Task: estimate the r2SCAN+rVV10 result for a surface Rh atom (bonded to 9 Rh, and to C of the adsorbate; level with the adsorbate-free surface's top heavy atom; one of 6 alike) beside the adsorbed product of the step AlMe2* → AlMe* + Me* (earlier: AlMe3 monomer dissociates at its bond to Me) on bare Rh(111) slab (coverage 1.01 per nm²) (remark: the product may have lower forms).
Answer: smallest bonded Rh–Rh distance 2.65 Å, longest Rh-Rh bond distance 2.71 Å and surface–adsorbate Rh–C bond length 2.27 Å